DFT results

With vdW-DF2, we obtain for the tetragonal scandium bismuth selenide Sc$_5$Bi$_4$Se (001) surface (I4/mmm) (14.6 Å slab) a vacuum work function of 3.86 eV.